| formula | space group | functional | net spin moment [μ_B/atom] | lab value |
|---|---|---|---|---|
| lithium palladium hydride (LiPd2H2) | I4/mmm, tetragonal | PBEsol | 0.00 | - |
| intermetallic TiW2Al8 | C2/m, monoclinic | PBE | 0.00 | - |
| chalcopyrite CuAlSe2 | I-42d, tetragonal | r²SCAN | 0.00 | - |
| Ca2GaSi3 | P3m1 | r²SCAN | 0.00 | - |
| thallium chromium sulfide (TlCrS2) | R3m, rhombohedral | r2SCAN+rVV10 | 0.75 | TlCrS2 (phase not stated): saturation moment per atom = 0.497 μB (powder, 3 K) |
| Pd3Po2 | R32, rhombohedral | r²SCAN | 0.00 | - |
| lead beryllium oxide (Pb3BeO4) | P6_3, hexagonal | r²SCAN | 0.00 | - |
| K3Pt4Au11 | P6/mmm | r²SCAN | 0.00 | - |
| calcium copper sulfide (CaCu2S2) | P-3m1, trigonal | r²SCAN | 0.00 | - |
| rubidium hafnium fluoride (RbHfF5) | Cmcm, orthorhombic | r²SCAN | 0.00 | - |
| BaCaCdBiAs | Cmc2_1, orthorhombic | HSE06 | 0.00 | - |
| CsICl | I4/mmm, tetragonal | r2SCAN+rVV10 | 0.00 | - |
| zirconium telluride (Zr3Te) | I-4, tetragonal | r²SCAN | 0.00 | - |
| Ca(NH2)Br | Imma | r²SCAN | 0.00 | - |
| Lu2Cr4GaAl | R-3m | r2SCAN+rVV10 | 0.00 | - |
| Rb2NbOCl5 | I4mm, tetragonal | r²SCAN | 0.00 | - |